oxygen vacancy (V_O) close to the interface between amorphous SiO2 and amorphous InGaZnO4 (model 2), z = 6.6 Å into amorphous InGaZnO4, with z = 0 at interface 1 by hybrid DFT (HSE06) (remark: one site in one model; a metastable level; the glass itself may hold the carrier; a nearby site is lower; a lower state of another sort isn't counted; a lower structure may be missing; this method missed its lab check) => Et − Ev (+2/+1), a-InGaZnO4 2.55 eV